Calculations on interstitial hydrogen near the interface of nitridated SiO₂ on 4H-polytype SiC(112̄0) (4.9 Å into the amorphous SiO2 from interface 2, bonded to 1 O at charge +1, bonded to 1 Si at charge -1) with HISS (remark: one site in one model; a metastable level in HSE06; the same calculation in HSE06 missed its lab check) yield a thermodynamic transition level ε(+1/0) relative to the 4H-SiC valence band maximum of 2.94 eV.